According to PBE, a nitrogen substitutional in a sheet of C (with 12.5% nitrogen and +1.5% equibiaxial strain in the sheet plane) (remark: doubtful) has a work function of 3.51 eV.
According to r2SCAN, substitutional phosphorus on the sulfur site in CoSbS (P213) (1 out of 8) has a lattice constant a of 5.822 Å, a mean distance from the doped site to its 4 nearest neighbours of 2.359 Å and a change in volume per atom of -0.232 %.
According to PBE+D3(BJ), an isolated sheet of Ga3In3Se4Te2 (Cm) (2-layer) has a cleavage energy of 0.32 J/m2.
According to PBE, aluminum copper indium oxide (AlCu2InO4) (P-3m1) has a lattice constant a of 3.110 Å, a lattice constant c of 11.64 Å, a density of 5.668 g/cm³, a mean distance to the nearest neighbour of 1.916 Å and a shortest distance between two atoms of 1.858 Å.
According to PBE, a (10-10) film of TaMo3N4 (about 7 Å thick, with C for the outermost N) has a density of states within about 0.2 eV of the Fermi level of 0.518 states/eV per atom.
At the PBE level, substitutional silver on the nickel site (site 1 of 4) in Ni4Ti4GeSi3 (Pm) (25% Ag-doped) (remark: doubtful: the average over energy may be far from the value at the Fermi level itself, and can even change the other way) shows a density of states within about 0.4 eV of the Fermi level of 0.569 states/eV per atom.
According to rSCAN, a neutral sulfur antisite on the selenium site in a sheet of WSSe (36-atom supercell, referenced to the pure elements) (remark: doubtful: it includes the strain energy of another functional's geometry) has a formation energy of -0.57 eV.
According to PBEsol, an intermetallic Nb3Ga2(100) slab (P4/mbm) (6.9 Å thick film) has a density of states within about 0.2 eV of the Fermi level of 0.910 states/eV per atom.